First-principles data

HSE06 gives a (010) slab of PtAuAg2 [No. 12] (8.5 Å thick layer) a calculated E_gap of 0.00 eV.
rVV10 gives a 2D sheet of HfMoSn3Se10 [No. 8] (2-layer slab) a calculated E_gap of 0.00 eV.
r2SCAN gives the (11-20) surface of Y2AuCuSi2 [P-6m2] (8.3 Å film) a calculated E_gap of 0.00 eV.
r2SCAN+rVV10 predicts that a (110) slab of Ta4MoCr [No. 123] (4.5 Å thick layer) has a calculated E_gap of 0.00 eV.
HSE06 predicts that a (0001) slab of beta-polonium (12.6 Å thick layer) has a calculated E_gap of 0.00 eV. In the lab, bulk Po (β, simple rhombohedral, R-3m) shows a band gap of 0 eV (metallic, no gap).
HSE06 gives the (110) surface of SrO2 [Immm] (9.1 Å film) a calculated E_gap of 4.02 eV.
HSE06 gives a (001) slab of trinickel phosphide [No. 63] (16.4 Å thick layer) a calculated E_gap of 0.00 eV. As measured, bulk Ni3P (I-4) has a band gap of 0 eV (a metal, no gap).
vdW-DF-cx gives Ru2Ir [No. 164] a calculated E_gap of 0.00 eV.
r2SCAN gives NbWMn4 [P-3m1] a calculated E_gap of 0.00 eV.
HSE06 predicts that the (11-20) surface of InAl3As3Sb [R3m] (4.2 Å film) has a calculated E_gap of 2.38 eV.
HSEsol predicts that the (10-10) surface of Y3CuGa2Al3 [P-62m] (6.0 Å film) has a calculated E_gap of 0.00 eV.
HSE06 gives the (11-20) surface of Mg4Pt2GaSi [P-6m2] (10.8 Å film) a calculated E_gap of 0.00 eV.
HSE06 gives a (001) slab of Sr3SeTe2 [No. 71] (13.8 Å thick layer) a calculated E_gap of 2.24 eV.
r2SCAN+SOC gives a (11-20) slab of ZrNbRuC [No. 187] (4.7 Å thick layer) a calculated E_gap of 0.00 eV.
HSE06 predicts that Ba2VO4 [No. 139] has a calculated E_gap of 2.15 eV.
r2SCAN gives the (10-10) surface of RbMo3Se3 [P63/m] (8.0 Å film) a calculated E_gap of 0.00 eV.
r2SCAN gives the (001) surface of BaAg2GeS4 [I222] (4.0 Å film) a calculated E_gap of 2.39 eV. Experimentally, bulk BaAg2GeS4 (tetragonal, I-42m) has a band gap of 2.12 eV.
HSEsol predicts that the (111) surface of Sc2Rh6B [Fm-3m] (4.6 Å film) has a calculated E_gap of 0.00 eV.
HSE06 predicts that a slab model of the (100) surface of tungsten monoboride (about 10 Å thick, with vanadium in place of the outermost tungsten) has a calculated E_gap of 0.00 eV.
HSEsol gives a (001) slab of La2Pd2Au3 [No. 12] (13.4 Å thick layer) a calculated E_gap of 0.00 eV.
HSE03 predicts that a (10-10) slab of Zr8NO2 [No. 164] (11.7 Å thick layer) has a calculated E_gap of 0.00 eV.
PBEsol predicts that the (11-20) surface of CsInBiH [P3m1] (4.8 Å film) has a calculated E_gap of 1.18 eV.
HSE06 gives LiInSi2O6 [C2/c] a calculated E_gap of 5.68 eV.
HSE06 gives a slab model of the (110) surface of MgNi2Ga (thickness ≈ 8 Å) a calculated E_gap of 0.00 eV.